{"formula": "rock-salt MgS", "sg": "Fm-3m", "xc": "PBEsol", "computed Eg [eV]": 2.73}
{"formula": "TaWSi4", "sg": "P4/mmm", "xc": "rev-vdW-DF2", "computed Eg [eV]": 0.00}